Formula; Symmetry; System; Method; Remark; Result
Hg3BeS4; I-42m; (001) surface, ending in half a plane of Hg over 2 S, from the bulk band edges; DFT (r2SCAN); -; conduction band minimum below the vacuum level 4.83 eV
GaMg2PN4; Pmn2_1; neutral N vacancy defect, site 4b at 0.22 0.81 0.09, N-rich; DFT (r2SCAN); -; E_form 3.83 eV
SnSr4Se5; I4; (100) face, top layer a half-occupied layer of SnSe, then SrSe, from the bulk band edges; hybrid DFT (HSE06); -; conduction band minimum below the vacuum level 2.08 eV
Pb0.745Ca0.255S; Fm-3m; random alloy; r2SCAN+rVV10; -; volume 25.5 Å3/atom
LiCa3OsO6; R-3c; (11-20) surface, ending in Ca2O2 over Ca; DFT (r2SCAN); -; tensile surface stress τ averaged over in-plane directions 0.6 N/m
CuAu-type PtNi; -; dilute Ti dopant; DFT (r2SCAN); it replaces Ni; "E_sol at the solubility limit 0.16 eV; ΔV 4.4 Å³ per solute atom; magnetic moment of the solute atom -0.2 μ_B"
Li2CN2; I4/mmm; Ca on Li's site, in the growth that favours it most; r2SCAN with HSE06 band edges; -; "formation energy at the VBM for charge state +1 -1.30 eV; formation energy at the VBM for charge state 0 2.76 eV; formation energy at the VBM for charge state -1 7.10 eV"
V7Sn; I4/mmm; (110) surface, ending in 4 V over V3Sn and, on the other side, ending in V3Sn over 4 V; DFT (r2SCAN); -; "average surface energy of the two slab faces 2.18 J/m^2; mean direction-averaged surface stress (tensile positive) 1.3 N/m"